{"formula": "tetragonal Ca₂ZnWO₆", "sg": "I4/m", "xc": "DFT-PBEsol", "remark": "doubtful", "hole eff. mass (directional harmonic avg.) [m_e]": 0.724}
{"formula": "rhombohedral RbYIn₂I₆", "sg": "R3", "xc": "DFT-PBEsol", "hole eff. mass (directional harmonic avg.) [m_e]": 0.659, "G_VRH [GPa]": 2.09, "polycrystalline Young's modulus (Hill) [GPa]": 5.91, "elastic modulus C11 [GPa]": 16.11, "elastic modulus C12 [GPa]": 13.88}
{"formula": "BiTaS4", "sg": "I41/a", "xc": "r2SCAN+D3(BJ)-ATM", "hole eff. mass (directional harmonic avg.) [m_e]": 0.773}
{"formula": "monoclinic Ba₂Ga₂Al₂Se₇S", "sg": "Cm", "xc": "DFT (r2SCAN)", "remark": "doubtful", "hole eff. mass (directional harmonic avg.) [m_e]": 0.687}
{"formula": "orthorhombic Rb₂PdF₂Br₂", "sg": "Pmm2", "xc": "optB88-vdW", "remark": "doubtful", "hole eff. mass (directional harmonic avg.) [m_e]": 2.836}
{"formula": "monoclinic AgPbBr₃", "sg": "Pm", "xc": "DFT (LDA)", "remark": "doubtful", "hole eff. mass (directional harmonic avg.) [m_e]": 1.027}
{"formula": "trigonal SrV₂PdO₈", "sg": "P3̄", "xc": "AM05", "hole eff. mass (directional harmonic avg.) [m_e]": 3.114}
{"formula": "monoclinic YIn₂AlN₄", "sg": "Pm", "xc": "MGGAC", "hole eff. mass (directional harmonic avg.) [m_e]": 1.562}